Simulation summary

r2SCAN+rVV10 run on Cs2RbAg3Bi2 (R-3m, No. 166) finished: distance between the nearest silver and bismuth atoms = 2.79 Å, distance between the nearest cesium and bismuth atoms = 3.76 Å, distance between the nearest rubidium and bismuth atoms = 4.24 Å
r2SCAN meta-GGA run on MgZn3Sb3 (R-3, No. 148) finished: ρλ figure of merit along the worst transport axis = 47.5 ×10⁻¹⁶ Ω m²
r2SCAN meta-GGA run on Na10CaSn12 (I-43m, No. 217) finished: C11 = 34.3 GPa, C12 = 18.2 GPa, C44 = 16.5 GPa
r2SCAN meta-GGA run on Sc4Pd3Pt (R-3m) finished: orbital-resolved DOS at E_F for Sc 3d (eV⁻¹ per Sc atom) = 0.64, orbital-resolved DOS at E_F for Pd 4d (eV⁻¹ per Pd atom) = 0.21, orbital-resolved DOS at E_F for Pt 5d (eV⁻¹ per Pt atom) = 0.20